Calculated properties

formula; case; theory; remark; result
In-Ga-Zn oxide (amorphous, 1:2:1 metal atomic ratio); "Ga atom (bonded to 4 O; 3.47 Å from the defect) at an O vacancy holding one H (charge -1; as H on metal; the missing O was bonded to 1 In and 2 Ga; nearest metals Ga at 1.7 Å, Ga at 2.1 Å, Ga at 2.5 Å, In at 3.2 Å and In at 3.4 Å)"; r2SCAN; "not checked against measurements; a learned potential made the glass; metals trap two of the electrons, and in HSE06 such forms are almost never as stable as charge +1; includes a lasting rearrangement of the glass; without the cell's charged background, about 0.2 eV higher per unit of positive charge; with the core hole its sign may differ"; "initial-state Ga 1s core-level binding energy shift relative to the Ga average in the defect-free film 0.34 eV; Ga 1s binding energy shift in the initial-state approximation, relative to the same atom without the defect 0.18 eV"
non-crystalline In-Ga oxide of metal composition In:Ga = 1:5; "Ga atom (bonded to 4 O; 3.84 Å from the defect) at an O vacancy (charge +2; the missing O was bonded to 1 In and 2 Ga; nearest metals Ga at 2.1 Å, Ga at 2.4 Å, In at 2.5 Å, Ga at 3.6 Å and Ga at 3.6 Å)"; r2SCAN; "such values missed their lab check; a learned potential made the glass; includes a lasting rearrangement of the glass; the sign means little, as η is near 1"; "C_Q (e²qQ/h) of ⁷¹Ga -15.5 MHz; asymmetry η_Q of the quadrupole coupling tensor 0.94"